Computed values

At the r²SCAN+rVV10 level, triclinic C30H28F4N12O6 (P-1) shows a volume of 10 Å³/atom.